{"formula": "hydrogen-passivated germanium (001) surface with 2×1 periodicity", "case": "reaction GaCH3(g) + H* → GaH(CH3)* (insertion in a surface bond) at a surface Ge atom, 2.56 nm² cell", "xc": "r2SCAN+rVV10", "difference in zero-point energy between the transition state and the adsorbed state [eV]": -0.03, "difference in zero-point energy between the transition state and the separated reactants [eV]": 0.01, "change in zero-point energy on adsorption, before reaction [eV]": 0.04, "zero-point energy correction to the reaction energy from the separated reactants to the product [eV]": 0.06}
{"formula": "InF3(01-12) surface", "case": "ligand transfer F* + SiBr4 → Br* + SiFBr3, which hands Br to a top In atom (originally bonded to 6 F), 1.17 nm² cell", "xc": "r2SCAN+rVV10", "ZPVE correction to the activation barrier from the adsorbed state [eV]": -0.01, "ΔZPE‡ (separated reactants → TS) [eV]": 0.00, "ZPVE correction to the adsorption energy before reaction [eV]": 0.01, "ΔZPE of reaction (separated reactants → separated products) [eV]": 0.01}